Simulation summary

crystal; space group; case; functional; substitution energy [eV]
Lu4Zr3O12; P-1; vanadium incorporated on the Zr sublattice (site 2 of 2), 1 in 6; DFT (r2SCAN); 3.93